Calculated properties

the reaction Cu(hfac)2* → Cu(CF3C(O)CC(CF3)O)(hfac)* + H* on Al-terminated θ-CuAl2(001) precovered with 0.5 hfac per nm², 1.83 nm² cell, hfac: hexafluoroacetylacetonate; rev-vdW-DF2 (remark: the surface itself rearranges); C–H distance in the transition state, breaking bond 1.84 Å; abs(ν_imag) at the TS, rigid slab 1316 1/cm; q_ads(TS), net Bader charge -6.01 e; ZPE correction to Ea,fwd -0.25 eV
abstraction MoO2F2(g) + CH3(g) → MoO2F(g) + CH3F(g); ωB97X-D3(BJ); reaction entropy ΔSr (298 K, 1 bar) 21.5 J/(mol K); ZPE contribution to the enthalpy of reaction 16.8 kJ/mol
P + Ga system (two neutral atoms in free space), lowest state found, referenced to the free atoms; scalar-relativistic PBE0 (remark: not checked against measurements); pair potential V(r) at r = 0.5 Å 911.8 eV; pair potential V(r) at r = 0.6 Å 517.1 eV; pair potential V(r) at r = 0.7 Å 290.1 eV; pair potential V(r) at r = 0.8 Å 169.4 eV; pair potential V(r) at r = 0.9 Å 103.9 eV; pair potential V(r) at r = 1 Å 66.20 eV
gallium nitride, Mg dopant on a Ga site, -1 charge state, 1 × 10²⁰ defects per cm³, excluding scattering by free carriers, isotropic average; r2SCAN + T-matrix and Boltzmann transport (remark: this method missed its lab check on dopants that give free carriers; the defect's scattering is probably a little low); κ_lat(200 K) 261 W/(m K); κ_lat(400 K) 123 W/(m K); κ_lat(600 K) 82.4 W/(m K)